{"compound": "rutile germania", "system": "F interstitial", "method": "r2SCAN", "remark": "the guest may have taken a host atom's site; this charge state isn't settled", "distance from the F atom to its nearest neighbour, Ge (charge +2) [Å]": 2.01}
{"compound": "ordered GeSe0.75S0.25", "space_group": "P-1", "system": "substitutional F on the Se site, an ordered alloy, on the 2i site with 3 Ge neighbours at a mean 2.57 Å", "method": "DD-RSH-CAM", "distance from the F atom to its nearest neighbour, Ge (charge +1) [Å]": 1.81, "displacement of the F atom from the lattice site (charge +1) [Å]": 0.64, "distance from the F atom to its nearest neighbour, Ge (charge -1) [Å]": 1.80, "displacement of the F atom from the lattice site (charge -1) [Å]": 1.04}